compound	space group	case	theory	remark	electron work function [eV]
CrFeCo2	I-4m2, #119	(100) face, film 5.2 angstroms in thickness	GGA-PBEsol	doubtful	4.68
Hf3Si	-	thin (111)-oriented layer, thickness ~7 Å, Ni replacing the outermost Hf atoms	GGA-PBEsol	-	4.70
Hf3Ti2S4Se6	-	niobium replacing titanium (NbTi) (next to 1 S and 5 Se) in a sheet, on 1 of 4 sublattice sites	rMS-RPBEl	-	5.16
Sr2Pt3Zn6	-	thin (10-10)-oriented layer, thickness: approx. 13 Å, indexing: ordered cell, substitution: Ag for outermost Pt	GGA-PBEsol	-	3.43
Co2Ni8Zn	C2/m	(100) surface, 18.2 Å film	r²SCAN	-	4.36
Pd2Zn3Al2	C2/m, #12	(001) face, film 12.6 angstroms in thickness	vdW-DF-cx	-	4.24
ScTiO	P4/nmm, #129	(110) face, film 8.9 angstroms in thickness	GGA-PBEsol	-	3.13
Sc2FeAl4Ge2	I4/mmm	(101) surface, 7.8 Å film	rev-vdW-DF2	-	4.35
Fe3SnGe	R-3m, #166	(10-11) face, film 17.0 angstroms in thickness	r²SCAN	doubtful	4.62
SrAgIn2	R-3m, #166	(11-20) face, film 9.3 angstroms in thickness	HSE	-	3.63
Mn3Rh	-	thin (111)-oriented layer, thickness ~8 Å, Ir replacing the outermost Mn atoms	r²SCAN	-	5.15
VW2Ge3Si3	I4mm, #107	(110) face, film 6.8 angstroms in thickness	GAM	-	4.12
VPt8	I4/mmm, #139	(110) face, film 5.9 angstroms in thickness	WC	-	5.34
Co2Ni3	I4/mmm, #139	(101) face, film 9.7 angstroms in thickness	r²SCAN+rVV10	-	4.52
Mg5Y	P4/mmm, #123	(101) face, film 10.0 angstroms in thickness	r²SCAN	-	3.65
Zr2Ni7	C2/m, #12	(001) face, film 11.9 angstroms in thickness	GGA-PBEsol	-	4.96
PtAg3Zn4	-	thin (110)-oriented layer, thickness ~8 Å, Au replacing the outermost Ag atoms	GGA-PBEsol	-	4.79
Nb2Co2In	P4/mbm, #127	(100) face, film 3.5 angstroms in thickness	r²SCAN+rVV10	-	4.22
CoAuSn4	-	(10-10) film, about 8 Å thick ({211} on the underlying cubic axes), with In for the outermost Sn	GGA-PBEsol	doubtful: a label or description may not fit the structure that was computed	4.29
MoRh	P4/mmm, #123	(110) face, film 7.7 angstroms in thickness	r²SCAN+SOC	-	4.51
ZnInSn	F-43m, #216	(110) face, film 18.6 angstroms in thickness	SCAN+rVV10	-	4.27
Ca2Au3Al4Si2	Cmmm, #65	(110) face, film 4.1 angstroms in thickness	r²SCAN	-	3.98
Fe4Zn3	I4/mmm	(001) surface, 10.0 Å film	GGA-PBEsol	-	3.96
Zr8CN2	C2/m, #12	(010) face, film 3.8 angstroms in thickness	HSE	-	3.33